DFT results

formula  space group  case  theory  result
tetragonal Al4 Ir1 Si2 Y1  P4/mmm  -  HSE06  density of states within about 0.4 eV of the Fermi level 0.236 states/eV per atom
Hf4IrAu  P4/mmm  -  r2SCAN  density of states within about 0.4 eV of the Fermi level 0.519 states/eV per atom
orthorhombic As1 Pd2 Sn1 Sr1  Cmme  Si-for-As substitution, 1 in 6  r²SCAN+rVV10  substitution energy 0.32 eV
alpha-SnO  P4/nmm  Cd substituting for Sn, 1 in 16  rVV10  substitution energy 1.02 eV